First-principles data

Formula; Space group; Functional; Density of electronic states at εF [per eV per atom]
YPt2Sn; P21/m; r²SCAN; 0.36
LaIrZn2Al; Imm2; r²SCAN; 0.51
Ba2Sr4Sb3F2; I4/mmm; r²SCAN+rVV10; 0.58
Ba3Si23; Pm-3n; r²SCAN; 0.45
Y3Co4Ge4; I-43m; r²SCAN; 0.38
PdGa2; Fm-3m; r²SCAN; 0.35
Ti2MnNiPt2Ga2; P-4m2; r²SCAN; 0.61
SrPd2In5; Immm; r²SCAN; 0.28
Ti5Sn; P-62m; r²SCAN; 1.00
TiGeSe; P4/nmm; r²SCAN; 0.24
La2Pd3Ge5; Ibam; r²SCAN; 0.36
Ca2Pd3Au; R-3m; r²SCAN; 0.39
Sr3Zn2In9; Immm; r²SCAN; 0.37
Sr3CaSn12; P4/mmm; r²SCAN; 0.24
Sr4MgFe3O12; Im-3m; r²SCAN+U; 0.27
Sr2AgIn; Fm-3m; r²SCAN; 0.75
CrFePt2; I-4m2; r²SCAN; 0.66
AuTaTe5; Cmcm; r²SCAN+rVV10; 0.29
BaAuGa3; I4mm; r²SCAN; 0.40
TiVRuAl; F-43m; r²SCAN; 0.77
AuCu3-type ThSn3; -; r²SCAN; 0.69
Ba6PTe2I3; C2/m; r²SCAN+rVV10; 0.39
Sr2Ag9Zn6; P6/mmm; r²SCAN; 0.32
KCu4F8; C2/m; r²SCAN+U; 0.99
PdBe5; F-43m; r²SCAN; 0.15
Sr2Ag5Ga5; Pmmm; r²SCAN; 0.35
Ti8S3; C2/m; r²SCAN; 0.74
Zr4NiZn; I422; r²SCAN; 1.14
RaAgF6; R-3m; r²SCAN; 0.54
TiTaVIr; F-43m; r²SCAN; 0.59
Ba4Al3Ge; Pmm2; r²SCAN; 0.32
RhIr2Ga8; C2/m; r²SCAN; 0.24